Simulation summary

With GGA-PBEsol, we obtain for triclinic Ir₄Sb₃AsTe₄ [No. 1] a ΔH_mix relative to IrAsTe (Pca21) and IrSbTe (Pca21) of 17.04 meV atom⁻¹.